DFT results

At the DFT (PBEsol) level, NbV₂In in Ama2, orthorhombic (+1.5% biaxial strain parallel to (001)) shows a D(E) averaged from about 0.2 eV below to about 0.2 eV above EF of 1.445 states/eV per atom.
According to LDA+SOC, SnPb5Si2 in P3m1 (at 6 GPa) has a D(E) averaged from about 0.2 eV below to about 0.2 eV above EF of 0.234 states/eV per atom.
According to LAK, BaPd₂P₂ in P4/mmm, tetragonal (remark: doubtful) has a D(E) averaged from about 0.2 eV below to about 0.2 eV above EF of 0.277 states/eV per atom.
At the DFT (PBE) level, LiCaAlP₂ in Pmmm, orthorhombic (-2.25% biaxial strain parallel to (001)) shows a D(E) averaged from about 0.2 eV below to about 0.2 eV above EF of 0.496 states/eV per atom and an average in-plane normal stress (+ tensile, − compressive) of -0.800 GPa.